PBEsol ΔSCF on r2SCAN+rVV10 geometries predicts that an O atom (in C5O5W; bonded to C; one of 5 alike) of reacted W(CO)6 (split into C5O5W (on Co and Si) and CO (on Co)) on bare CoSi2(111), ending in a Si-Co-Si trilayer (coverage 0.91 per nm²) (remark: its lab check passed, but had no case like this; other products may be lower; a charge-transfer final state, so the main line may lie higher) has a binding energy of the O 1s photoemission line (zero at the Fermi level, calibrated using one measured line) of 532.47 eV.

ωB97X-D3(BJ) predicts that gaseous BeCl2 (name: beryllium dichloride) has a stockholder (Hirshfeld) charge on Be of 0.38 e and a Hirshfeld charge on each Cl atom of -0.19 e.

rev-vdW-DF2//r2SCAN+rVV10 gives the reaction 1/2 F2(g) → F(surface) on F-covered diamond(100) at 15.8 F atoms/nm², starting from the clean (2×1) symmetric-dimer surface (1.01 nm² supercell) (remark: r2SCAN+rVV10 missed its lab check on metals; r2SCAN+rVV10's magnetism here may be an artefact) a mean reaction energy between zero coverage and this coverage of -3.58 eV and an average reaction energy from 11.9 per nm² to this coverage of -3.38 eV.

ωB97M-V/SMD//B3LYP-D4 with no outer waters predicts that the aqueous [Cu(C2H4NO2)(H2O)4]⁺ ion (octahedral, doublet, ligand bound by 1 amine N and 1 carboxyl O; ligand, in any protonation state: glycinate) has an E(HOMO) of -10.010 eV, a lowest unoccupied molecular orbital (LUMO) energy (state may be diffuse) of -0.470 eV, a ΔG_solv (implicit solvent) of -408.2 kJ mol⁻¹ and an electric dipole moment μ (centre-of-mass origin) of 18.28 D.